DFT results

PBEsol predicts that Zn2TeSe (space group Cm, no. 8) has a polycrystalline longitudinal sound velocity of 3.228 km s⁻¹, an isotropic aggregate V_S of 1.368 km s⁻¹ and a Debye characteristic temperature from elastic data of 148.4 K.
PBEsol gives SrSiAsP (space group I212121) a polycrystalline longitudinal sound velocity of 4.657 km s⁻¹, an isotropic aggregate V_S of 2.452 km s⁻¹ and a Debye characteristic temperature from elastic data of 285.1 K.
PBEsol gives Sc6TaNbO2 (space group Fm-3m) a polycrystalline longitudinal sound velocity of 5.771 km s⁻¹, an isotropic aggregate V_S of 3.148 km s⁻¹ and a Debye characteristic temperature from elastic data of 408.8 K.
PBEsol gives Pt2CuAg5 (space group I4/mmm, no. 139) a polycrystalline longitudinal sound velocity of 4.053 km s⁻¹, an isotropic aggregate V_S of 1.820 km s⁻¹ and a Debye characteristic temperature from elastic data of 245.0 K.
EAM (force field) predicts that Ti3W5 (space group Im-3m, no. 229) has a polycrystalline longitudinal sound velocity of 5.305 km s⁻¹, an isotropic aggregate V_S of 2.859 km s⁻¹ and a Debye characteristic temperature from elastic data of 373.7 K.
PBEsol predicts that Y4Cu2LiAgC2 (space group I4/mmm, no. 139) has a polycrystalline longitudinal sound velocity of 5.149 km s⁻¹, an isotropic aggregate V_S of 2.759 km s⁻¹ and a Debye characteristic temperature from elastic data of 347.5 K.
PBEsol predicts that In2Ga3AlNP5 (space group Cm, no. 8) has a polycrystalline longitudinal sound velocity of 5.731 km s⁻¹, an isotropic aggregate V_S of 3.187 km s⁻¹ and a Debye characteristic temperature from elastic data of 388.7 K.
PBEsol gives Sr3CaSe8 (space group P2, no. 3) a polycrystalline longitudinal sound velocity of 3.742 km s⁻¹, an isotropic aggregate V_S of 1.975 km s⁻¹ and a Debye characteristic temperature from elastic data of 218.6 K.
PBEsol gives Lu4Te5S (space group Pm, no. 6) a polycrystalline longitudinal sound velocity of 2.797 km s⁻¹, an isotropic aggregate V_S of 1.550 km s⁻¹ and a Debye characteristic temperature from elastic data of 164.2 K.
HSE06 gives TaNb3W2Zn2 (space group I4mm, no. 107) a polycrystalline longitudinal sound velocity of 5.094 km s⁻¹, an isotropic aggregate V_S of 2.752 km s⁻¹ and a Debye characteristic temperature from elastic data of 359.5 K.
PBEsol predicts that NbPtZn (space group Cmcm, no. 63) has a polycrystalline longitudinal sound velocity of 4.573 km s⁻¹, an isotropic aggregate V_S of 1.899 km s⁻¹ and a Debye characteristic temperature from elastic data of 254.9 K.
PET-OMat-S+D3(BJ) (machine-learned potential) predicts that Ag3NbS4 (space group P-43m, no. 215) has a polycrystalline longitudinal sound velocity of 3.201 km s⁻¹, an isotropic aggregate V_S of 1.671 km s⁻¹ and a Debye characteristic temperature from elastic data of 187.5 K.